orthorhombic Zr2Ru3PdSi3 [Amm2] was studied in HSE12, where its calculated band gap equals 0.00 eV.